When hydrolytic cleavage of the titanium–oxygen bond of the TiO$_2$ model compound Ti(OH)$_3$-OTi(OH)$_3$ facilitated by aqueous NH$_3$ (3 extra explicit H2O, [etchant] = 1 M, hydrolysis pathway) is calculated with ωB97M-V/SMD//B3LYP-D4 (remark: this method missed its lab check; the change with temperature is unreliable; B3LYP-D4 and ωB97M-V disagree, so the saddle may be misplaced; the metal has fewer neighbors than in many solids, so may react far more easily than its film; the metal may hold too few waters; ωB97M-V's barriers on metals are below measured ones; forms with a further bridge, which can be much lower, were left out), the ΔG‡(80 °C, largest rise from reactants or any earlier minimum) is 36.3 kJ/mol and the log10 of the reaction rate per bond in 1/s from the Eyring equation at 80 °C with 1 M etchant is 7.5.
We ran DFT-r2SCAN on Sb on Zn's site in ZnTe (F-43m) (net spin 0 μB at charge +1 and 1 μB at charge 0) (remark: this method missed its lab check) and found that its (0/+1) defect level above the top of the valence band is 1.09 eV and its (0/+1) defect level below the bottom of the conduction band is 0.71 eV.
When the reaction Rh(MeCp)(chd)* → Rh(chd)* + (MeCp)* on Rh(111) precovered with 5.7 NH per nm² (1.57 nm² cell, chd: 1,3-cyclohexadiene) is calculated with RPBE//rev-vdW-DF2 (remark: the barrier may be far too high, as the path may not begin at the reactant's lowest pose; DFT didn't follow the whole path; the reactant is unbound in this method, so this means little), the activation energy from the adsorbed reactant is 2.55 eV.
We ran r2SCAN molecular dynamics on the recoil ejection of Cl from the surface of MgO(100) with each replaced O exchanged for 2 Cl, 0.7 per nm², starting from the bare surface (topmost Cl, bonded to 2 Mg atoms of the slab, initial velocity along the outward normal, 1.41 nm² supercell, T = 0 K) (remark: not checked against measurements; it probably comes clear as an ion, and the cost of making it neutral is counted; from the kinematics of one elastic head-on hit from behind, so not a sputtering threshold) and found that its He ion energy required to give the threshold recoil in a head-on elastic collision is 14.2 eV, its Ne ion energy required to give the threshold recoil in a head-on elastic collision is 5.61 eV, its Ar ion energy required to give the threshold recoil in a head-on elastic collision is 5.21 eV, its Kr ion energy required to give the threshold recoil in a head-on elastic collision is 6.21 eV, its Xe ion energy required to give the threshold recoil in a head-on elastic collision is 7.75 eV and its knock-on threshold (incident electron energy) is 77.9 keV.
When wurtzite-type AlN with calcium substituted on 16.7% and silicon on 16.7% of the cation sites ((0001) thin film, in-plane biaxial strain -3%, one Al$_{32}$Ca$_8$Si$_8$N$_{48}$ quasirandom supercell, homogeneous ferroelectric switching along the path through the planar h-BN-like configuration) is calculated with DFT-r2SCAN (remark: not checked against measurements), the energy of the switched state referenced to the as-built state, dopants staying on the same sites is -10.8 meV per formula unit and the ½ΔP on switching, c-axis component is 140.8 μC/cm2.
We ran PBEsol on r2SCAN geometries on Nb interstitial in hydrogenated amorphous silicon nitride (a-SiN:H, 20 at.% H) (ensemble mean over amorphous models, lowest-energy site in each) (remark: not checked against measurements; the glass is a bond-switching model; the guest binds to a flaw of the glass in some cells; this method may prefer other sites) and found that its (+2/+3) defect level above the top of the valence band is 0.37 eV.
We ran DFT-HSE06 on Ge on the Si site in sinoite (disilicon dinitride oxide) (M$_{tot}$ = 1 μ_B at q = -1, M$_{tot}$ = 0 μ_B at q = -2) (remark: one charge is never the lowest (negative U); it has rearranged away from the named sites; the same atoms are lower as another defect; such values missed their lab check) and found that its Franck–Condon energy E$_{FC}$ in final charge state -1, from the ground-state geometry of initial charge state -2 is 2.29 eV and its Franck–Condon energy E$_{FC}$ in final charge state -2, from the ground-state geometry of initial charge state -1 is 1.99 eV.
When initially bare amorphous InGaZnO4, after adsorbing 7.7 HCl per nm² (1.16 nm² cell) is calculated with HSE06//r2SCAN+rVV10 (remark: a rebuilt layer, which a real surface needn't reach; one patch of a glass that a learned potential made), the vacuum level offset between the modified and unmodified surfaces (modified minus unmodified), referenced to the bulk-like region of the slab is 0.46 eV.